Computed values

Co1 Rh1 Sc1 Si2 in No. 119, neutral Si-on-Co antisite defect, 25-atom supercell, elemental reference states / PBEsol / formation energy E_f 1.30 eV
Ge2 Ni6 Si1(10-10) in No. 189, thickness t = 16.7 Å / HSE12s (remark: doubtful: it includes the strain energy of another functional's geometry) / γ_surf 1.97 J m-2
MgYAl4 in P-3m1, (10-10) surface, 14.3 Å film / HSEsol / DOS within ~0.2 eV of E_F 0.426 states/eV per atom
Ag1 Ca2 Cu1 F2 Te2 in No. 115 / r2SCAN / mixing energy relative to CaCuTeF and CaAgTeF in the P4/nmm structure 23.84 meV atom⁻¹
Ca2 O4 Sr1 Zn1 in No. 63, Ga dopant on a Zn site, 25% Ga doping / r2SCAN / lattice constant a 3.415 Å / lattice constant b 11.45 Å / lattice parameter c 11.73 Å / mean dopant–neighbour distance over the 4 closest atoms 1.920 Å / ΔV/V (per-atom volumes) 1.806 %
Hf3 Si2 in No. 127, Er dopant on a Hf site (4-fold site), 8.33% Er doping / PBEsol / lattice constant a 7.033 Å / lattice parameter c 3.599 Å / mean dopant–neighbour distance over the 4 closest atoms 2.832 Å / ΔV/V (per-atom volumes) 1.355 %
Cl6 In1 Ni1 Rb1 in No. 149 / PBEsol (remark: without LO-TO splitting) / ω_max(Γ) 274 cm^-1
SrLaSi4 in I-4m2, (100) surface, 6.6 Å film / MS-PBEl (remark: doubtful: it includes the strain energy of another functional's geometry) / γ_surf 0.88 J m-2
Cd1 Se4 Te1 Zn4(100) in No. 119, thickness t = 6.2 Å / PBEsol / VBM depth below vacuum 5.30 eV
Rh3 Ti1 in No. 194 / PBEsol / DOS within ~0.2 eV of E_F 0.855 states/eV per atom
Co2 Ga1 Zr5 in No. 140, Li dopant on a Ga site, substitution level 1/4 / r2SCAN+SOC / DOS within ~0.4 eV of E_F 1.004 states/eV per atom
Sn4As3S in Cmmm, neutral S-on-Sn antisite (next to 5 As and 1 S), 32-atom cell, from the pure elements / PBEsol / formation energy E_f 0.75 eV
O6 Sn1 Ta2(110) in No. 12, thickness t = 14.1 Å / r2SCAN (remark: doubtful: the cells may differ in a second way, such as a distortion that only some of them made, so their differences needn't come from the stated change) / γ_surf 0.52 J m-2
V7W6 in R-3m, (10-11) surface, 8.4 Å film / PBEsol / DOS within ~0.2 eV of E_F 1.198 states/eV per atom
Br3 Cs1 In1(010) in No. 2, thickness t = 7.5 Å / HSE06 / average nearest-neighbour interatomic distance 2.777 Å / vertical distance between the film's topmost and bottommost nuclei 5.436 Å / minimum nearest-neighbour distance 2.552 Å
Ag1 Pd2 Zn6 in No. 189 / SevenNet-0 (machine-learned potential) / formation energy from the elements -0.29 eV/atom
Ga2 Pt2 Rh1 in No. 164 / PBEsol+DMFT / largest screened d-shell local moment in the paramagnetic phase 0.013 μ_B / maximum equal-time d-shell moment 1.145 μ_B / ratio of the quasiparticle effective mass to the band mass 1.049
Hf1 S1 Te1 in No. 10, ultrathin sheet, 1-layer-thick film / HSE12 / VBM depth below vacuum 5.05 eV
Al7 Co1 Pd4 in No. 227, far configuration / optB86b-vdW / DOS within ~0.4 eV of E_F 0.558 states/eV per atom / spin polarization P close to the Fermi level -32.89 % / cell spin magnetic moment 2.497 μ_B / largest atomic spin magnetic moment 1.429 μ_B
P1 S4 Sc1 in No. 2, ultrathin sheet, N = 2 layers / LDA / VBM depth below vacuum 6.59 eV
Cd3 Se8 Zn5 in No. 25, neutral Cd-on-Zn antisite defect (site 1 of 5), 32-atom supercell, elemental reference states / r2SCAN / formation energy E_f 0.21 eV
rocksalt GdBi(001), thickness t = 15.7 Å / PBEsol / workfunction 4.01 eV
As1 Ga6 P2 Sb3 in No. 156, neutral Ga vacancy defect (next to 3 As and 1 Sb), 36-atom host supercell / HSE06 (remark: doubtful) / cell spin magnetic moment 1 μ_B
As1 Ni2(111) in No. 225, thickness t = 15.6 Å / LDA (remark: doubtful: it includes the strain energy of another functional's geometry) / γ_surf 1.02 J m-2
Co2 Ni1 Te4 in No. 141 / revTPSS / DOS within ~0.4 eV of E_F 0.427 states/eV per atom
Au1 C1 Ti3 in No. 63 / HSE06 / DOS within ~0.4 eV of E_F 0.480 states/eV per atom
Au3 Co2 Ti3(10-10) in No. 189, thickness t = 17.6 Å / vdW-DF3-opt2 / theoretical bandgap 0.00 eV
Hf4 N2 Si1 in No. 63, neutral native Hf interstitial, 42-atom supercell, elemental reference states / HSE06 (remark: doubtful: it includes the strain energy of another functional's geometry) / formation energy E_f 8.21 eV
Mo1 S1 Se1 in No. 156, Fe dopant on a Mo site (next to 3 S and 3 Se), substitution level 1/12 / rev-vdW-DF2 / theoretical gap between the highest occupied and lowest unoccupied levels 0.000 eV
WMo3Ru4 in P-6m2, (11-20) surface, 5.5 Å film / AM05 / DOS within ~0.2 eV of E_F 1.108 states/eV per atom
Mn3 Ti2 W1 in No. 123, neutral W-on-Mn antisite defect (8-fold site), 24-atom supercell, elemental reference states / PBEsol / formation energy E_f 1.29 eV
Hg2 In1 Rb1 Te4(010) in No. 23, thickness t = 13.2 Å / LDA (remark: doubtful: it includes the strain energy of another functional's geometry) / γ_surf 0.17 J m-2